Simulation summary

DFT-PBEsol run on amorphous SiO2 slab bearing 4.1 OH per square nanometer of surface, band of the bend of OH bonded to Hf and Si (mixed with the Si-O stretch of O bonded to Hf and Si; the higher in wavenumber of 2 such; one mode per cell) at the reacting site after the step (O)2HfCl2* + H2O → (O)2HfCl(OH)* + HCl (earlier: HfCl4 binds at O-H and loses Cl as HCl, then the grafted group loses Cl as HCl to another O-H), 1.5 nm² surface cell (remark: not checked against measurements; one small patch, and a learned potential made the glass; the product may have lower forms) finished: IR band intensity per simulation cell (electric field along the surface normal) = 31 km/mol
DFT-PBEsol run on β-phase Si3N4 (0001) surface with areal densities of 6.0 NH2/nm² and 6.0 NH/nm², band of the umbrella of CH3 bonded to C (one mode per cell) at the reacting site after the step N-H* + Si(nPr)(OMe)3 → N-Si(nPr)(OMe)2* + MeOH, 1.5 nm² surface cell (remark: not checked against measurements; the product may have lower forms; rough, from few k-points) finished: in-plane IR intensity per cell (x + y) = 3.1 km/mol
HSE06 (relaxed in HSE06) run on an O vacancy holding one H in amorphous Ga-Sn-Zn oxide (Ga:Sn:Zn = 1:2:4) (remark: a learned potential made the glass; not checked against measurements) finished: SD over sites of the vacancy-filling reaction energy per H atom, H2 gas as source, charge 0 before and +1 after filling, EF = E_CBM = 0.32 eV, SD over sites of the vacancy-filling reaction energy per H atom, H2 gas as source, charge +2 before and +1 after filling, EF = E_CBM = 0.36 eV
HSE06 on r²SCAN+rVV10 geometries run on AbC BaC-stacked HfSSe on SnS2, with HfSSe ordered S-Hf-Se from the bottom, stacking notation starts at the bottom, capitals mark anions, common in-plane lattice imposed on the layers (remark: not checked against measurements) finished: calculated bandgap = 1.33 eV
r²SCAN-D4//ωB97X-D3(BJ) run on reactant complex of the gas-phase abstraction Pt(CH3)2(cod) + O → Pt(CH2)(CH3)(cod) + OH, triplet; cod: 1,5-cyclooctadiene (remark: not checked against measurements) finished: relative enthalpy at 298 K (vs. separated reactants) = -108.5 kJ mol⁻¹
DFT-HSE06 run on zinc-blende GaAs (space group F-43m), interstitial Ir, charge +2, spin 1/2, about Cs symmetry, nucleus: Ga with 4 As at 2.46 to 2.47 Å, 4.14 Å from the atom with the most spin (remark: rough, as it's sensitive to the k-mesh; the isotropic part lacks core polarization) finished: smallest-magnitude principal value of the ⁶⁹Ga hyperfine tensor = 81.1 MHz, gallium-69 hyperfine parameter along the principal axis of second-strongest coupling = 81.2 MHz, gallium-69 hyperfine parameter along the principal axis of strongest coupling = 99.8 MHz
detailed balance with unit sticking on rev-vdW-DF2 run on Ni(EtCp)2 adsorbed on Al-terminated NiAl(100) (remark: this method missed its lab check on binding energies) finished: base-10 logarithm of the desorption rate constant in s⁻¹ at 200 °C = -4.6, base-10 logarithm of the desorption rate constant in s⁻¹ at 300 °C = -0.3, base-10 logarithm of the desorption rate constant in s⁻¹ at 400 °C = 2.7
DFT-r2SCAN run on tantalum trialuminide (TaAl3) (space group I4/mmm), D022 structure, uniaxial tension along [100] at a constant hydrostatic tension of 2 GPa, all other stress components relaxed, stress and strain measured from the hydrostatic state finished: minimum acoustic wave modulus ρv_min² (10% strain in tension) = 43.2 GPa, minimum acoustic wave modulus ρv_min² (12.5% strain in tension) = 24.1 GPa
DFT-r2SCAN run on silicon carbide (SiC) (space group F-43m), oxygen replacing carbon at the silicon core of the Lomer edge dislocation, Burgers vector 1/2⟨110⟩, line along ⟨110⟩, glide plane (001), core structure: 5/7 ring, one defect per 12.3 Å of line (remark: the crystal between the cell's cores is strongly sheared) finished: nearest-neighbour distance of O in the bulk, charge state +2 = 2.00 Å, Lowdin charge of O, bulk defect in charge state +2 = -0.68 e
optB88-vdW//rev-vdW-DF2 run on reaction Ir(hfac)(CO)2* → Ir(CO)2* + hfac* on Ir(211) precovered with 2.2 B per nm², 1.82 nm² cell, hfac: hexafluoroacetylacetonate (remark: the same calculation in rev-vdW-DF2 missed its lab check on clean surfaces' barriers; DFT didn't follow the whole path; it binds differently on the clean surface) finished: transition-state energy relative to that on the clean surface, both referenced to the gas phase = 1.37 eV
r²SCAN on HSE06 geometries run on monoclinic zirconium dioxide, (Si(Zr)–Si(Zr)) defect complex, charge +1, spin 1/2, about C1 symmetry, nucleus: O with 4 Zr at 2.15 to 2.37 Å, 2.5 Å from the atom with the most spin (remark: in a test radical the isotropic part was over 25% off the all-electron value) finished: Fermi contact hyperfine coupling a_iso of ¹⁷O = -16.7 MHz, ¹⁷O anisotropic hfi parameter (A∥ − a)/2 = -8.20 MHz
r²SCAN+rVV10 run on diffusion of the interstitial C along the coincidence interface of Al3Sc(111) with two sheets of graphene, matched at 3:16 surface cells, rotated by 30°, graphene strained by 1.8% and 1.8% (remark: the same calculation in r2SCAN missed its lab check; an idealized interface) finished: point-defect segregation energy from bulk Al3Sc (negative if exothermic) = -0.64 eV
transition-state theory on PBEsol run on one Ag adatom on the Ti(0001) surface biaxially compressed by 1.5% (remark: not checked against measurements; the program warned about an electronic state; only a scale, as the barrier is under 3 kT) finished: single-path hopping rate in the most favourable direction at 25 °C = 3.5e+11 s⁻¹, single-path hopping rate in the most favourable direction at 100 °C = 4.7e+11 s⁻¹, single-path hopping rate in the most favourable direction at 250 °C = 6.6e+11 s⁻¹, single-path hopping rate in the most favourable direction at 400 °C = 7.9e+11 s⁻¹
DFT-r2SCAN run on amorphous Ga-Zn-O with Ga:Zn = 2:1, O atom (bonded to 3 Ga; 3.87 Å from the defect) at interstitial H (charge +1; as a hydroxyl; nearest metals Ga at 2.4 Å, Zn at 2.5 Å, Zn at 2.6 Å, Ga at 2.8 Å and Ga at 3.1 Å) (remark: such values missed their lab check; a learned potential made the glass) finished: C_Q(¹⁷O) = 6.34 MHz, asymmetry parameter of the nuclear quadrupole interaction = 0.22
DFT-r2SCAN run on ferroelectric orthorhombic hafnia, Si(Hf), total magnetization (μB): 0 for q = 0, 1 for q = -1, metastable minimum for q = 0 (remark: such values missed their lab check) finished: reorganisation energy λ for q = 0, starting at the q = -1 equilibrium geometry = 1.98 eV, Huang–Rhys factor in charge state 0, starting from the geometry of charge state -1 = 47, effective phonon energy ħΩ in charge state 0, along the 0/-1 configuration coordinate = 39 meV, effective phonon energy ħΩ in charge state -1, along the 0/-1 configuration coordinate = 25 meV, emission FWHM at 0 K for hole capture in charge state -1 = 0.48 eV
DFT-r2SCAN run on amorphous Ga-Zn-O with Ga:Zn = 5:1, Ga atom (bonded to 5 O; 2.59 Å from the defect) at an O vacancy (charge +2; the missing O was bonded to 3 Ga; nearest metals Ga at 2.6 Å, Ga at 2.7 Å, Ga at 2.8 Å, Ga at 3.0 Å and Ga at 3.4 Å) (remark: such values missed their lab check; a learned potential made the glass) finished: C_Q(⁷¹Ga) = 34.7 MHz, asymmetry parameter of the nuclear quadrupole interaction = 0.53
LC-ωPBE-D3(BJ)/SMD//B3LYP-D4 with no outer waters run on aqueous conversion of [Te(HO2)(OH)3] (seesaw, singlet, ligand bound by 1 O, protonated at O) to [Te(HO2)(OH)3(H2O)] (square pyramidal, singlet, ligand bound by 1 O, protonated at O), balanced by liquid water; ligand, in any protonation state: peroxide (remark: not checked against measurements) finished: ΔG°(25 °C) = 13.0 kJ mol⁻¹
HSE06-D3(BJ)//r²SCAN+rVV10 with a ωB97M-V cluster correction run on Ge(100)-(2×1) fully covered by OH–Ge–Ge–H dimers, all oriented the same way within the row, etch step (*Ge)2(*GeH)Ge(OH) + HF(g) + HF(g) → (*Ge)(*GeH)GeF(OH) + *GeH + HF(g) (HF breaking the Ge-Ge back bond, with a second HF as the proton's relay), at the Ge that loses its 2.44 Å bond, starting from O at 1.80 Å and Ge at 2.44, 2.45, 2.52 Å, 1.28 nm² surface cell (remark: not checked against measurements) finished: pre-reaction coadsorption energy of the two molecules (negative values indicate binding) = -1.54 eV, net energy change from isolated reactants to isolated products = -0.04 eV, reaction energy from separated reactants to adsorbed products = -0.59 eV, E_des of the gaseous product = 0.55 eV
LAK on r²SCAN geometries run on a-In–Ga–Zn–O with cation ratio In:Ga:Zn = 1:2:1, In atom (with a share of the trapped electrons; neighbours O at 2.13, 2.19 and 2.25 Å; nearest metal Ga at 2.88 Å; 2.83 Å from the defect) at interstitial H (charge -1; as a hydroxyl; nearest metals Ga at 2.4 Å, Ga at 2.4 Å, In at 2.8 Å, Ga at 2.9 Å and Ga at 3.0 Å) (remark: such values missed their lab check, which had only other elements; a learned potential made the glass; it may ionize in a larger cell; metals trap two of the electrons, and in HSE06 such forms are almost never as stable as charge +1; includes a lasting rearrangement of the glass) finished: QCC C_Q for In-115 = -378 MHz, asymmetry parameter of the nuclear quadrupole interaction = 0.17
HISS run on alpha-Al2O3 (space group R-3c), interstitial Mo, net spin 1 μB at charge +1 and 0 μB at charge 0 (remark: such values missed their lab check) finished: reorganisation energy λ for q = +1, starting at the q = 0 equilibrium geometry = 1.16 eV, Huang–Rhys factor in charge state +1, starting from the geometry of charge state 0 = 13, effective phonon energy ħΩ in charge state +1, along the +1/0 configuration coordinate = 81 meV, reorganisation energy λ for q = 0, starting at the q = +1 equilibrium geometry = 1.15 eV, Huang–Rhys factor in charge state 0, starting from the geometry of charge state +1 = 13, effective phonon energy ħΩ in charge state 0, along the +1/0 configuration coordinate = 80 meV
DFT-r2SCAN run on gallium-doped cubic-phase ZnS (F-43m) (Ga on 3.12% of Zn sites, 8.0×10²⁰ Ga atoms per cm³), neutral dopants arranged periodically, fixed undoped r2SCAN cell, without spin-orbit interaction (remark: not checked against measurements; its carriers are neither clearly free nor bound; the conduction band edge is ill-defined) finished: doping-induced shift of the lowest sublevel of the split conduction band edge (majority spin) = -0.461 eV, spectral weight of the lowest majority-spin level of the split conduction band minimum = 48 %, doping-induced shift of the second-lowest sublevel of the split conduction band edge (majority spin) = 0.271 eV, majority-spin weight of the second-lowest level split from the CBM = 50 %
r²SCAN+rVV10 with PBEsol's Born charges and ε∞ run on anatase TiO2:La,Sb (1 La and 1 Sb at Ti sites, 16-formula-unit cell), lowest in energy of the arrangements tried, relaxed to σij = 0, P1 space group, ideal anatase frame with a ≤ b, one domain, fixed-strain response at 0 K (remark: this method missed its lab check; functionals give different space groups; seems to include a switch that may be irreversible; the cell is polar, so this may be a frozen ferroelectric's response) finished: b-axis large-signal dielectric constant κ for a ±1 MV/cm field swing = 75.6, b-axis induced polarization at E = 1 MV/cm (stiffer bias polarity) = 4.66 μC/cm², charged energy density for a b-axis field of 1 MV/cm with the dielectrically stiffer polarity = 2.31 J/cm³, change in polarization on applying 1 MV/cm along the softer of the ±b directions = 8.55 μC/cm², dielectric energy density at 1 MV/cm applied in the more easily polarised sense of the b axis = 2.73 J/cm³
collision-limit rate theory on ωB97M-V//ωB97X-D3(BJ) run on protonolysis reaction Al(OH)2Cl(g) + H2O(g) → Al(OH)3(g) + HCl(g) (remark: this method missed its lab check on rates; no saddle was found, and the real rate may be far lower) finished: base-10 logarithm of an upper limit to the limiting high-pressure rate constant k∞ in cm³ molecule⁻¹ s⁻¹ at 100 °C = -13.0, base-10 logarithm of an upper limit to the limiting high-pressure rate constant k∞ in cm³ molecule⁻¹ s⁻¹ at 200 °C = -12.4, base-10 logarithm of an upper limit to the limiting high-pressure rate constant k∞ in cm³ molecule⁻¹ s⁻¹ at 300 °C = -11.9, base-10 logarithm of an upper limit to the limiting high-pressure rate constant k∞ in cm³ molecule⁻¹ s⁻¹ at 400 °C = -11.6
r²SCAN-D4/SMD//B3LYP-D4 run on aqueous cleavage of the Si-Si bond of SiF3-SiH2BH3⁻ (a cluster model of boron-doped silicon) by F⁻, extra explicit waters: 3, etchant: 1 M, mechanism: associative, path: alternative to the lowest found (remark: this method missed its lab check; rough, as a constrained structure stands in for a saddle; continuum solvation is poor at so high a charge) finished: effective activation Gibbs energy at 25 °C (maximum rise above the lowest preceding minimum, reactants included) = 120.3 kJ mol⁻¹